DFT results

compound & case & theory & remark & result \\
\hline
initially bare tetragonal SrTiO3(001), TiO2-ended, after adsorbing 2.5 HCl per nm² & removal of one surface atom as H2O(g), 1.21 nm² cell & RPBE//r2SCAN+rVV10 & not checked against measurements; an upper bound & lowest-energy removal cost among the sites examined, any ligands taken off the surface 0.89 eV \\
CH$_2$CHCHCCH$_2$ on the (001) face of Al/Cu-terminated η2-CuAl in the b < c < a setting & - & rev-vdW-DF2 & this method missed its lab check on binding energies & ΔG$_{ads}$ (harmonic approximation, 200 °C, 10 Pa) -1.08 eV; ΔG$_{ads}$ (harmonic approximation, 300 °C, 10 Pa) -0.77 eV; ΔG$_{ads}$ (harmonic approximation, 400 °C, 10 Pa) -0.47 eV \\
m-HfO$_2$ & Nb–vacancy complex (Nb$_{\mathrm{Hf}}$–V$_{\mathrm{O}}$), charge -2, spin 1/2, on the O site with 4 Hf at a mean 2.20 Å, about C1 symmetry, nucleus: Nb with 6 O at 2.08 to 2.36 Å, part of the defect and with the most spin & DD-PBE0 on HSE06 geometries & - & Voronoi atomic spin population ρ 0.802 electrons \\
amorphous Al$_2$O$_3$ with a surface OH density of 7.2 nm⁻² & surface Al atom (bonded to 4 O, and to O of the adsorbate; 1.7 Å below the adsorbate-free surface's top heavy atom) beside intact adsorbed Hf(OtBu)4, 0.45 nm⁻² coverage & PBEsol ΔSCF on r2SCAN+rVV10 geometries & its lab check passed, but had no case like this; one small patch, and a learned potential made the glass; the surface is metastable, as it has a lower form; partly dissociated, with a bond stretched by over 18%; its calibration, in a metal, may not carry over; a bond of the surface opens & Al 2p3/2 binding energy (referenced to the vacuum level of the adsorbate-free surface, calibrated to one measured line) 79.32 eV \\
interstitial chlorine just below the Si/Ti-terminated (0001) surface of Ti$_5$Si$_3$ & Cl in its lowest-energy position at depths up to 2.15 Å, 2.1 atoms nm⁻² & RPBE on rescaled rev-vdW-DF2 geometries & the same calculation in rev-vdW-DF2 missed its lab check on pure metals; run without spin, though it may be magnetic & energy of absorption per Cl atom from HCl gas, releasing ½ H$_2$ gas (negative for exothermic uptake) 0.23 eV; energy with respect to surface-adsorbed Cl 2.50 eV \\
hafnon (HfSiO$_4$) & La–N complex (La$_{\mathrm{Hf}}$–N$_{\mathrm{O}}$), most stable configuration of each charge state & DD-r2SCAN & the pair may not be bound; not checked against measurements & lowest principal value of the elastic dipole tensor for q = -2, E$_F$ = E$_{VBM}$ (positive = expansive) 32.0 eV; elastic dipole P$_{mid}$ (intermediate eigenvalue, positive for outward expansion of the crystal), charge -2, E$_F$ = VBM 32.3 eV; largest elastic dipole eigenvalue at charge -2, Fermi energy at the valence-band maximum (positive if the lattice expands) 37.8 eV \\
Si(111):F (1 F per top Si) & etch step (*Si)2SiF2 + Br2(g) → (*Si)SiBrF2 + *SiBr (Br2 breaking the Si-Si back bond; once the site has reacted with 1 F2), in-plane cell area of 1.15 nm² & HSE06-D3(BJ)//r2SCAN+rVV10 with a ωB97M-V cluster correction & not checked against measurements; an adsorbed atom starts beneath the surface; other bonds change too & reaction energy ΔE$_r$ (product relative to isolated reactants) -1.16 eV \\
180° domain wall on (010) in polar orthorhombic (Pca21) Hf$_{0.857}$Y$_{0.071}$Nb$_{0.071}$O$_2$ & tetragonal mode changing sign across the wall, no offset between polar layers, locally Pbca, one random occupation of a 168-site cell & HSE06 on r2SCAN+rVV10 geometries & not checked against measurements & domain wall energy per unit area -25 mJ/m²; mean wall-motion energy barrier, wall kept planar, one step, with O crossing the cation plane 301 mJ/m² \\